Compound	Symmetry	Theory	Remark	Result
Ba2SrB2O6	R-3m	r2SCAN	-	single-crystal elastic constant C33 85.71 GPa; single-crystal elastic constant C44 24.76 GPa; Poisson's ratio (Voigt–Reuss–Hill average) 0.328; vL (polycrystal) 5.104 km s⁻¹; shear sound speed (polycrystalline) 2.580 km s⁻¹; θD^el 349.0 K
orthorhombic CaMn₂NP	Cmcm, #63	AM05	-	total magnetic moment per atom 0.38 μ_B/atom
BVO4	I41/amd	r2SCAN	without LO-TO splitting	highest Γ-point phonon frequency 1013 cm-1
Ni3Sn-type LaAl₃	-	PBEsol	-	electrical resistivity at 300 K 24.9 μΩ·cm
tetragonal NaBTiO₄	I-4, #82	PBEsol	doubtful	effective mass of electrons 4.66 m₀
tetragonal Fe₃CoNi₂	P4/mmm, #123	r2SCAN	-	density of states N(E) averaged over approximately EF ± 0.2 eV 0.674 states/eV per atom; spin polarisation near the Fermi level -57.65 %; Hill shear modulus 22.59 GPa; E_Hill 65.30 GPa; single-crystal elastic constant C11 320.7 GPa; single-crystal elastic constant C12 94.35 GPa
tetragonal Be₂CuGaSe₄	I-42m, #121	HSE06	-	lowest zone-center optical phonon frequency (negative if imaginary) 96.53 cm-1
monoclinic K₃BP₂	C2/c, #15	PBEsol	-	static εr 9.5